1. Au3P (space group Pmmn): r2SCAN meta-GGA CIE L* 82, CIELAB red-green coordinate a* -2, b* coordinate in CIELAB colour space 6, C* (CIELAB color) 6
2. IrAuTe4 (space group P2/m): r2SCAN+rVV10 CIE L* 78, CIELAB red-green coordinate a* -2, b* coordinate in CIELAB colour space 5, C* (CIELAB color) 5
3. GaCo4 (space group I4/m): r2SCAN meta-GGA CIE L* 82, CIELAB red-green coordinate a* 1, b* coordinate in CIELAB colour space 4, C* (CIELAB color) 4
4. Ru4TaSc3 (space group I4/mmm): r2SCAN meta-GGA CIE L* 76, CIELAB red-green coordinate a* 2, b* coordinate in CIELAB colour space 1, C* (CIELAB color) 2
5. Rh2Sr2Ge (space group Fdd2): r2SCAN meta-GGA CIE L* 73, CIELAB red-green coordinate a* 1, b* coordinate in CIELAB colour space 1, C* (CIELAB color) 2
6. Y2ScRu (space group Pnma): r2SCAN meta-GGA CIE L* 77, CIELAB red-green coordinate a* 0.00, b* coordinate in CIELAB colour space -2, C* (CIELAB color) 2
7. Ni3PtO (space group Pm-3m): r2SCAN meta-GGA CIE L* 80, CIELAB red-green coordinate a* 2, b* coordinate in CIELAB colour space 7, C* (CIELAB color) 8
8. TiZrHf6 (space group Amm2): r2SCAN meta-GGA CIE L* 81, CIELAB red-green coordinate a* -3, b* coordinate in CIELAB colour space 2, C* (CIELAB color) 4
9. NbNi4Zn5 (space group P4/mmm): r2SCAN meta-GGA CIE L* 78, CIELAB red-green coordinate a* 6, b* coordinate in CIELAB colour space 5, C* (CIELAB color) 8
10. Li3Tl2 (space group R-3m): r2SCAN meta-GGA CIE L* 80, CIELAB red-green coordinate a* 1, b* coordinate in CIELAB colour space -3, C* (CIELAB color) 3
11. TaIr2Si (space group Cmcm): r2SCAN meta-GGA CIE L* 78, CIELAB red-green coordinate a* 1, b* coordinate in CIELAB colour space 2, C* (CIELAB color) 2
12. Au6CuBa2Si (space group R-3m): r2SCAN meta-GGA CIE L* 75, CIELAB red-green coordinate a* 1, b* coordinate in CIELAB colour space -1, C* (CIELAB color) 2
13. BiAg2Y5 (space group I4/mcm): r2SCAN meta-GGA CIE L* 72, CIELAB red-green coordinate a* 3, b* coordinate in CIELAB colour space 9, C* (CIELAB color) 10
14. Au4La2GeSi3 (space group P-4m2): r2SCAN meta-GGA CIE L* 78, CIELAB red-green coordinate a* -2, b* coordinate in CIELAB colour space 0.00, C* (CIELAB color) 2
15. CuSbS (space group Pmn21): r2SCAN meta-GGA CIE L* 76, CIELAB red-green coordinate a* -1, b* coordinate in CIELAB colour space 3, C* (CIELAB color) 3
16. CdI2-type NiTe2: r2SCAN+rVV10 CIE L* 87, CIELAB red-green coordinate a* -3, b* coordinate in CIELAB colour space 10, C* (CIELAB color) 11
17. Pd14TiZr (space group P4/mmm): r2SCAN meta-GGA CIE L* 83, CIELAB red-green coordinate a* 0.00, b* coordinate in CIELAB colour space 2, C* (CIELAB color) 2
18. AuEu2Ge3 (space group Fmmm): r2SCAN meta-GGA CIE L* 74, CIELAB red-green coordinate a* -3, b* coordinate in CIELAB colour space 1, C* (CIELAB color) 3
19. Ga8Pd2Ir (space group C2/m): r2SCAN meta-GGA CIE L* 81, CIELAB red-green coordinate a* 1, b* coordinate in CIELAB colour space 3, C* (CIELAB color) 3
20. Pd8AlGe2 (space group C2/m): r2SCAN meta-GGA CIE L* 79, CIELAB red-green coordinate a* 1, b* coordinate in CIELAB colour space 3, C* (CIELAB color) 3
21. Al8Co4Sr (space group I4/mmm): r2SCAN meta-GGA CIE L* 74, CIELAB red-green coordinate a* 4, b* coordinate in CIELAB colour space -5, C* (CIELAB color) 7
22. YIn2Sn2 (space group Cmcm): r2SCAN meta-GGA CIE L* 88, CIELAB red-green coordinate a* 0.00, b* coordinate in CIELAB colour space 0.00, C* (CIELAB color) 0.00
23. Zr2HfO (space group Pnna): r2SCAN meta-GGA CIE L* 77, CIELAB red-green coordinate a* -2, b* coordinate in CIELAB colour space 3, C* (CIELAB color) 3
24. MgAl (space group I41/a): r2SCAN meta-GGA CIE L* 92, CIELAB red-green coordinate a* -1, b* coordinate in CIELAB colour space -1, C* (CIELAB color) 1